an ordered Cs$_{0.2}$K$_{0.8}$H(110) slab (C2/m, no. 12) (11.5 Å thick layer) was studied in WC, where its ionization energy equals 2.96 eV.

The (010) surface of Na4TlI5 (Immm) (9.9 Å film) was studied in HISS+SOC, where its ionization energy equals 6.22 eV.

an ordered HgSe$_{0.5}$Te$_{0.5}$(110) slab (Pmn2$_1$, no. 31) (12.0 Å thick layer) was studied in PBEsol (remark: doubtful: the cells may differ in a second way, such as a distortion that only some of them made, so their differences needn't come from the stated change), where its ionization energy equals 5.23 eV.

Within HSE06, a hollandite-type manganese dioxide(110) slab (6.9 Å thick layer) (remark: not the ground state) is found to have an ionization energy of 8.46 eV.

Within WC, a nanosheet of BiSbSe$_3$ is found to have an ionization energy of 5.67 eV.

The (11-20) surface of GaB2P2Sb (P3m1) (7.2 Å film) was studied in r2SCAN, where its ionization energy equals 5.06 eV.

The (11-20) surface of RbGdO2 (R-3m) (3.5 Å film) was studied in r2SCAN, where its ionization energy equals 3.50 eV.

A (001) slab of LaYS$_3$ (lanthanum yttrium sulfide) (P2$_1$/m, no. 11) (15.6 Å thick layer) was studied in r2SCAN, where its ionization energy equals 6.04 eV.

The (010) surface of HgGeSe (P21/m) (4.0 Å film) was studied in HSE06, where its ionization energy equals 5.13 eV.

Within PBE0@PBE, the (100) surface of Pb2SSe (Pmn21) (4.3 Å film) is found to have an ionization energy of 5.61 eV.

Within HISS, the (010) surface of In2MnZr2S6 (C2/m) (10.9 Å film) (remark: not the ground state) is found to have an ionization energy of 5.86 eV.

A nanosheet of ordered ZrS$_{1.75}$Se$_{0.25}$ (Cm, no. 8) (2-layer stack) was studied in r2SCAN, where its ionization energy equals 6.59 eV.

A nanosheet of TaMoReS$_6$ (Cm, no. 8) (1-layer slab) was studied in BEEF-vdW, where its ionization energy equals 5.86 eV.

Within r2SCAN+SOC, a SrAs(11$\bar{2}$0) slab (P$\bar{6}$m2, no. 187) (9.6 Å thick layer) is found to have an ionization energy of 2.35 eV.

A (010)-oriented slab of SiS$_2$ (silicon disulfide) (≈12 Å thick, S → O substitution at the outermost S sites) was studied in r2SCAN, where its ionization energy equals 7.23 eV.

The (10-10) surface of ZnTe (P63mc) (3.7 Å film) was studied in r2SCAN, where its ionization energy equals 5.67 eV. As measured, ZnTe (phase not stated) has an ionisation energy of 5.76 eV (photothreshold).

Within PBEsol+D3, a (100)-oriented slab of BaGaAlTe$_4$ (about 8 Å thick, orientation given in the ordered crystal's axes, with selenium in place of the outermost tellurium) is found to have an ionization energy of 5.42 eV.

Within HSE06, a PbB$_2$Se$_4$(100) slab (I422, no. 97) (14.8 Å thick layer) is found to have an ionization energy of 6.05 eV.

Within HSE06+D3, a nanosheet of MgPbBr$_4$ (P2/m, no. 10) (1-layer slab) is found to have an ionization energy of 7.24 eV.

Within LDA, the (010) surface of BaNiGe (Pnma) (4.2 Å film) is found to have an ionization energy of 2.83 eV.

a Ga$_2$AlBAs$_4$(010) slab (Cm, no. 8) (9.6 Å thick layer) was studied in PBEsol, where its ionization energy equals 5.01 eV.

a PbCdSnTe$_3$(010) slab (Imm2, no. 44) (6.3 Å thick layer) was studied in HSE06, where its ionization energy equals 4.53 eV.

A (101)-oriented surface of Rb2PdI6 (I4/m, #87) (thickness t = 19.0 Å) was studied in LDA, where its ionization energy equals 5.64 eV.

Within HISS+SOC, a RbNaZnS$_2$(100) slab (C2/c, no. 15) (10.1 Å thick layer) is found to have an ionization energy of 5.83 eV.